Computed values

formula, case, method, remark, result
amorphous Al2O3 with 7.2 OH per nm², "inhibitor layer of (3-aminopropyl)triethoxysilane (bound by APTES + H* → SiC7H18NO2* + C2H6O), 1.11 nm² cell", HSE06-D3(BJ)//r2SCAN+rVV10, r2SCAN+rVV10 missed its lab check on layers' densities and losses; one more molecule would fit; one patch of a glass that a learned potential made; the slab has a lower form, incremental reaction energy per molecule from 0 to 0.9 molecules per nm² -2.26 eV
clean ruthenium (10-10) surface, "inhibitor layer of butanethiol (bound by BuSH → C4H9S* + ½ H2), 0.92 nm² of surface per supercell", rev-vdW-DF2//r2SCAN+rVV10, r2SCAN+rVV10 missed its lab check on layers' densities and losses; its electronic state is in doubt, incremental reaction energy per molecule from 0 to 1.1 molecules per nm² -2.60 eV